Calculated properties

We ran DFT (r2SCAN) on SrRh3Si7 in #167 and found that its heat of formation is -0.56 eV/atom.
We ran r2SCAN+U on PbMgNiF6 in P-31c and found that its heat of formation is -2.89 eV/atom.
When FrNiP3O9 in #155 is calculated with r2SCAN+U, the heat of formation is -2.32 eV/atom.
We ran DFT (r2SCAN) on Nb2Ir2GaBi in I-42d and found that its heat of formation is -0.48 eV/atom.